Simulation summary

The reaction CoCp(CO)2 → Co(C5H5)(CO)* + CO* (CoCp(CO)2 = dicarbonyl(cyclopentadienyl)cobalt) at a full inhibitor layer of (dimethylamino)trimethylsilane (bound by SiMe3(NMe2) → SiC5H14N* + ½ H2; 1.9 per nm²), less one molecule per cell, on bare Ru(0001) surface (1.57 nm² surface unit cell, gas-phase pressure of 10 Pa) was studied in transition-state theory on optB88-vdW//r2SCAN+rVV10 (remark: not checked against measurements; its electronic state is in doubt; with estimated vibrations), where its log₁₀ of the net reaction rate per surface site (s⁻¹) at 150 °C, side reactions ignored equals 4.3, its log₁₀ of the net reaction rate per surface site (s⁻¹) at 250 °C, side reactions ignored equals 4.2 and its log₁₀ of the net reaction rate per surface site (s⁻¹) at 350 °C, side reactions ignored equals 4.2.
Within transition-state theory on ωB97M-V//r2SCAN+rVV10, the reaction Mo(cht)(CO)3 → Mo(cht)(CO)2* + CO (Mo(cht)(CO)3 = tricarbonyl(cycloheptatriene)molybdenum) on β-Si3N4(0001) with 6.0 OH and 6.0 NH per nm² (1.50 nm² cell, gas at 10 Pa) (remark: r2SCAN+rVV10 missed its lab check on sticking probabilities; a higher saddle may lie on the way; the slab has a lower form) is found to have a log₁₀ of the net reaction rate per surface site (s⁻¹) at 150 °C, side reactions ignored of -9.7, a log₁₀ of the net reaction rate per surface site (s⁻¹) at 250 °C, side reactions ignored of -8.2, a log₁₀ of the net reaction rate per surface site (s⁻¹) at 350 °C, side reactions ignored of -7.1 and a log₁₀ of the net reaction rate per surface site (s⁻¹) at 450 °C, side reactions ignored of -6.3.